Computed values

CrHf2Ni in P4/mmm; DFT (r2SCAN); field gradient Vzz (Hf): 0.27 ×10²¹ V/m²; field gradient's asymmetry (Hf): 0.00; quadrupole coupling size (Hf): 22.2 MHz; highest NQR line (Hf): 4.75 MHz; field gradient Vzz (Cr): 2.92 ×10²¹ V/m²; field gradient's asymmetry (Cr): 0.00
DyPS4 in I41/acd; DFT (r2SCAN) (remark: 4f levels left out); energy above hull: 0.0 meV/atom; density: 3.90 g/cm³
RhTa6W5 in Immm; DFT (r2SCAN); states at the Fermi level per eV per atom of its element (Ta 5d): 0.28; states at the Fermi level per eV per atom of its element (W 5d): 0.48; states at the Fermi level per eV per atom of its element (Rh 4d): 0.30
FSeY in P4/nmm; DFT (r2SCAN); electron mass (in the ab plane): 0.31 m_e; electron mass (along c): 1.1 m_e